Calculated properties

Calculations on Rh4Ni5 [#139] with DFT-PBEsol yield a transverse elastic wave velocity in the polycrystal of 3.280 km/s and a θD from elastic constants of 477.2 K.